According to r2SCAN meta-GGA, a free-standing 0.98 nm diameter [110] nanowire of RhAl (rhodium aluminide) [No. 221] (longitudinal transport at 300 K, one 24-atom Al12Rh12 unit per period) (remark: not checked against measurements) has a ballistic conductance G_b with E_F shifted by -0.2 eV of 5.65 G₀, a ballistic conductance G_b with E_F shifted by -0.1 eV of 7.01 G₀, a ballistic conductance G_b with E_F shifted by +0.1 eV of 5.56 G₀ and a ballistic conductance G_b with E_F shifted by +0.2 eV of 6.36 G₀.
According to ωB97M-V//ωB97X-D3(BJ), the gas-phase reaction MoH2Cp2 + HOSiH2OSiH2OH → MoH(OSiH2OSiH2OH)Cp2 + H2 (second reactant: a molecular model of a pair of neighbouring silanols; surface modeled: silica) has an Eckart transmission coefficient for the highest-energy transition state at 100 °C of 1.2, an Eckart transmission coefficient for the highest-energy transition state at 200 °C of 1.1, an Eckart transmission coefficient for the highest-energy transition state at 300 °C of 1.1 and an Eckart transmission coefficient for the highest-energy transition state at 400 °C of 1.1.
According to r2SCAN ΔSCF, an O atom (neighbours Zn at 1.92 Å (which has 4 O), In at 2.09 Å (6 O), In at 2.15 Å (5 O)) in amorphous In-Zn-O with In:Zn = 1:3 (defect-free, melt-quenched sample 1) (remark: not checked against measurements; a learned potential made the glass) has an O 1s BE shift vs. mean O BE of the defect-free film of -0.66 eV.
At the r2SCAN+rVV10 level, polar orthorhombic (Pca21) Hf0.5Zr0.5O2 with Mg on 3.12% of the cation sites and compensating vacancies on 1.56% of the O sites ((111) film, ε_xx = ε_yy = +3%, single SQS cell (Zr16Hf15MgO63)) shows a volumetric mass density of 7.748 g/cm^3 and an effective polar phonon wavenumber of 265 1/cm.
According to binary-encounter-Bethe (BEB) theory on Hartree-Fock orbitals with an ωB97M-V threshold, gaseous SnMe(NMe2)3 (name: tris(dimethylamido)(methyl)tin) (remark: not checked against measurements) has a total electron ionization cross section at 8 eV of 0.0999 Å², a total electron ionization cross section at 10 eV of 0.708 Å², a total electron ionization cross section at 12 eV of 1.70 Å², a total electron ionization cross section at 15 eV of 4.04 Å², a total electron ionization cross section at 20 eV of 10.3 Å² and a total electron ionization cross section at 30 eV of 20.0 Å².
According to HSE06-D3(BJ) on r2SCAN+rVV10 geometries, one He atom on free-standing monolayer h-BN with a four-atom hole (one N and its three neighbours) whose 6 rim atoms are replaced by O (remark: r2SCAN+rVV10 missed its lab check on the few such cases measured; partly strain, at r2SCAN+rVV10's lattice constant) has a saddle-point energy for passage through the sheet, referenced to the gas phase of 0.103 eV and a ΔE‡ for passage through the sheet from the physisorption well of 0.128 eV.
According to LC-ωPBE-D3(BJ)/SMD//B3LYP-D4 with no outer waters, [TiO(H2O)5]²⁺(aq) + H3PO4(aq) ⇌ [TiO(H3PO4)(H2O)4]²⁺(aq) + H2O (ligand, in any protonation state: phosphate) (remark: not checked against measurements, and ωB97M-V/SMD's mean absolute error on binding constants is 8.1 log units) has a decimal logarithm of the equilibrium constant K at 25 °C of 0.7.
At the LAK on r2SCAN geometries level, an O atom (bonded to 1 In, 1 Ga and 1 Zn; to 1 In and 2 Ga without the defect; 1.50 Å from the defect) at interstitial H (charge -1; as a hydroxyl; nearest metals Ga at 2.2 Å, Ga at 2.5 Å, Ga at 2.7 Å, Zn at 2.8 Å and In at 3.0 Å) in InGaZnO4 (amorphous) (remark: such values missed their lab check; a learned potential made the glass; metals trap two of the electrons, and in HSE06 such forms are almost never as stable as charge +1; includes a lasting rearrangement of the glass) shows a C_Q (e²qQ/h) of ¹⁷O of 3.43 MHz.
According to harmonic transition-state theory on r2SCAN+rVV10//rev-vdW-DF2, TiCl4(ads) + AlH2(ads) → AlH2Cl(ads) + TiCl3(ads) on Al-terminated γ-TiAl(110) (remark: the same calculation in rev-vdW-DF2 missed its lab check on barriers; the slab's lower magnetic state isn't used) has a log10 of the forward reaction rate per site in s⁻¹ at unit coverages and 200 °C of 8.6, a log10 of the forward reaction rate per site in s⁻¹ at unit coverages and 300 °C of 9.4 and a log10 of the forward reaction rate per site in s⁻¹ at unit coverages and 400 °C of 9.9.
According to r2SCAN+rVV10, the band of the antisymmetric deformation of SiH3 bonded to Ge (2 modes per cell) at the reacting site after the step SiH3CH3(g) → SiH3* + CH3* (at neighbouring atoms of two dimers in one row (bare Ge and bare Ge)) on otherwise H-covered Si(001)-2×1 (2.4 nm² cell) (remark: not checked against measurements; this method's intensities are noisy on Si and Ge, and weak ones by twofold or more; the product may have lower forms) has an out-of-plane IR intensity per cell of 5.0 km/mol.
At the r2SCAN+rVV10 level, Ga-La co-doped wurtzite AlN with 8.33% Ga and 8.33% La on the cation sites (unstressed, disorder represented by a single Al40Ga4La4N48 quasirandom cell) (remark: the same calculation in HSE06 missed its lab check) shows a calculated band gap E_g (counting any defect levels) of 2.90 eV.
According to r2SCAN+rVV10, CHF3 on a free-standing MoS2 monolayer (molecular adsorption, coverage 0.72 nm⁻²) (remark: not checked against measurements) has an adsorption energy (negative if bound) of -0.19 eV.
At the HSE06 (partly with r2SCAN force constants) + T-matrix and Boltzmann transport level, In at the Al position (InAl) in 2H-aluminium nitride (uncharged defects at 1E20/cm3, mean over crystal directions) (remark: the same calculation in r2SCAN missed its lab check) shows a phonon thermal conductivity at 300 K with mean free paths limited to 20 nm by boundary scattering of 29.9 W/(m K), a phonon thermal conductivity at 300 K with mean free paths limited to 100 nm by boundary scattering of 62.0 W/(m K) and a phonon thermal conductivity at 300 K with mean free paths limited to 1000 nm by boundary scattering of 94.7 W/(m K).
At the r2SCAN+rVV10//rev-vdW-DF2 level, the dissociation of adsorbed CH3CH(CH3)CH3 into adsorbed CH3C(CH3)CH3 and H on Ru(0001) (remark: the same calculation in rev-vdW-DF2 missed its lab check) shows an E_TS − E_IS, with the adsorbed reactant as initial state of 0.74 eV and an E_a,app (from the gas-phase reactant) of 0.06 eV.
According to optB88-vdW//rev-vdW-DF2, Ni(EtCp)2 adsorbed on Ni-terminated δ-Ni2Si(100) (axes b < a < c) precovered with 22.9 Ni per nm² (1.57 nm² cell) (remark: the same calculation in rev-vdW-DF2 missed its lab check on clean surfaces) has an adsorption energy E_ads (negative = bound) of -2.51 eV and a ΔE_ads relative to the clean surface (positive = weaker adsorption) of -0.41 eV.
At the transition-state theory on rev-vdW-DF2//r2SCAN+rVV10 level, the reaction MoCl5 → MoCl4* + Cl* at a full inhibitor layer of bis(dimethylamino)dimethylsilane (bound by SiMe2(NMe2)2 + H* → SiC4H12N* + C2H7N; 1.7 per nm²) on a-HfO2 slab with 6.7 surface OH per nm² (cell footprint 1.19 nm², gas pressure set to 10 Pa) (remark: not checked against measurements; a higher saddle may lie on the way; an unconfirmed saddle; one patch of a glass that a learned potential made; with estimated vibrations) shows an Arrhenius activation energy of the reaction from the adsorbed state at 400 °C of 0.45 eV, a lg(k/s⁻¹) for the reaction starting from the adsorbed state, 400 °C of 7.8 and a log10(r_fwd / s⁻¹) per site at 400 °C, reverse reaction neglected of -1.4.
According to PW6B95-D3(BJ)//ωB97X-D3(BJ), the homogeneous gas-phase protolytic reaction between TaF5 and CH3OH producing Ta(CH3O)F4 and HF (remark: the same calculation in ωB97M-V missed its lab check on activation energies; the saddle lies below the separated products) has an activation enthalpy at 298 K relative to the separated reactants on the singlet surface of -7.2 kJ/mol.
At the LAK on r2SCAN geometries level, a Zn atom (bonded to 4 O; 3.26 Å from the defect) at an O vacancy (charge +2; the missing O was bonded to 1 In, 1 Ga and 1 Zn; nearest metals Ga at 1.9 Å, In at 2.1 Å, Zn at 2.3 Å, Zn at 3.2 Å and Zn at 3.3 Å) in a-InGaZnO (In:Ga:Zn = 1:1:4) (remark: such values missed their lab check; a learned potential made the glass; includes a lasting rearrangement of the glass; the sign means little, as η is near 1) shows a QCC C_Q for Zn-67 of 11.2 MHz.
At the r2SCAN+rVV10 level, SiCl4 adsorbed on α-quartz SiO2(10-10) with 7.6 vicinal silanols per nm² (molecular adsorption, coverage 0.76 nm⁻²) (remark: this method missed its lab check) shows an adsorption energy (negative if bound) of -0.38 eV.
At the RPBE//rev-vdW-DF2 level, the reaction cyclo[CH2CH2CH2CHCHCH]* → chd* + H* on N/Ti-terminated TiN(100) (chd: 1,3-cyclohexadiene) (remark: not checked against measurements) shows a reaction energy for separately adsorbed reactants and products of 1.15 eV.
According to HSE06 hybrid DFT, sodium boride (Na3B20) [No. 65] (r²SCAN geometry, c < a < b setting) has a mean Fermi velocity v_F of 7.53 ×10⁵ m/s.
At the rev-vdW-DF2 level, CH3NC(CH3)NCH on CsCl-type RuSi(110) terminated by both Ru and Si shows a shortest interfacial C–Ru bond, adsorbate C to surface Ru of 2.09 Å, a shortest interfacial N–Si bond, adsorbate N to surface Si of 1.83 Å, a shortest interfacial N–Ru bond, adsorbate N to surface Ru of 2.17 Å, a longest C–N bond in the adsorbed species of 1.46 Å and a C-C bond length of the adsorbed species of 1.50 Å.
At the RPBE//r2SCAN+rVV10 level, the reaction Si2H6(g) → SiH3* + SiH3* (dissociative adsorption) at two bonded surface atoms (bare Ge and bare Ge) on otherwise H-terminated Ge(110) (A = 1.36 nm² per surface cell) (remark: r2SCAN+rVV10 missed its lab check on barriers) shows a ΔE‡ (from the adsorbed state) of 0.99 eV, an E_TS relative to separated reactants of 1.23 eV, a backward reaction barrier of 2.01 eV and an overall activation energy, largest rise from any state to a later one of 1.23 eV.
At the HSE06-D3(BJ)//r2SCAN+rVV10 level, a neutral Zn atom on Ga's site in clean (111)B surface of GaAs with 2×2 reconstruction (A = 1.66 nm² per surface cell) (remark: r2SCAN+rVV10 missed its lab check; may include the trapping of the dopant's carrier) shows a segregation energy from the sixth atomic layer to the second atomic layer, negative if favourable of -0.09 eV and a ΔE_seg (L6 → L4), <0 favourable of -0.02 eV.
At the r2SCAN meta-GGA level, H in an interstitial position (H_{i}) in V2N (divanadium nitride) [No. 162] (p(H2) = 1 bar, compound formation neglected) (remark: not checked against measurements) shows a common logarithm of the equilibrium H-to-host atom ratio in solid solution at 100 °C of -3.0, a common logarithm of the equilibrium H-to-host atom ratio in solid solution at 400 °C of -3.5 and a common logarithm of the equilibrium H-to-host atom ratio in solid solution at 800 °C of -3.6.
According to HSE06-D3(BJ)//r2SCAN+rVV10, the reaction MoCl5 → MoCl4* + Cl* at a full inhibitor layer of acetylacetone (enol) (bound by Hacac + OH* → C5H7O2* + H2O; 2.0 per nm²) on a-TiO2 slab with 4.1 surface OH per nm² (A = 1.46 nm² per cell) (remark: not checked against measurements; from a constrained structure, not a true saddle; one patch of a glass that a learned potential made; the top may be a constrained point on the way into the layer) has an E_TS relative to the separated reactants of -1.03 eV and a transition-state energy difference between the inhibited and uninhibited surfaces (inhibited − uninhibited, each at its best site) of 0.54 eV.
At the rev-vdW-DF2 level, CNC(CH2)NC adsorbed on Rh(111) (remark: this method missed its lab check) shows a formation energy relative to CH4(g), NH3(g) and H2(g) of 5.91 eV.
At the binary-encounter-Bethe (BEB) theory on Hartree-Fock orbitals with an ωB97M-V threshold level, gaseous ReBr3 (name: rhenium tribromide) (remark: not checked against measurements; Hartree-Fock's electronic state may differ from DFT's) shows a maximum total electron-impact ionization cross section of 15.9 Å² and an electron energy at the peak of the ionisation cross section of 65 eV.
According to PBE0-D3(BJ), the gas-phase reaction CH3CH2CHCH2 → CH2CHCH2 + CH3 has a Δ_rH(298 K) of 302.1 kJ/mol and a reaction entropy at 298 K and 1 bar of 160 J/(mol K).
At the r2SCAN+rVV10 level, a Si dangling bond (backed by two Si and one Ge, a model of the Pb1 centre) near the interface of SiO2 on Si0.75Ge0.25(001) coherently strained to Si (1.0 Å into the Si0.75Ge0.25 from interface 1, total charge 0, reaction: Si-H + H′2 → Si-H′ + HH′) (remark: one path at one site in one model; the same calculation in HSE06 missed its lab check) shows an IS energy vs. isolated neutral passivated site + H2(g) of 0.02 eV, a transition-state energy relative to the isolated neutral passivated site and gas-phase H2 of 2.54 eV and an E_FS relative to isolated neutral passivated site + H2(g) of -0.12 eV.
At the ωB97M-V//r2SCAN+rVV10 level, SiH2(NHtBu)2 adsorbed on Si0.5Ge0.5(100)-(2×1), with one Cl on each dimer atom (molecular adsorption, coverage 0.41 nm⁻²) (remark: not checked against measurements; one random arrangement of the alloy) shows an adsorption energy (negative if bound) of -0.56 eV.
According to r2SCAN+rVV10, the reaction Mo(C6H6)2 → C12H11Mo* + H* (by C-H scission) on clean (0001) facet of Co (A = 0.84 nm² per cell) (remark: this method missed its lab check on barriers; a higher saddle may lie on the way; crowded by its periodic images; the adsorbed molecule has a nearly broken bond) has a barrier height measured from the adsorbed state of 0.68 eV.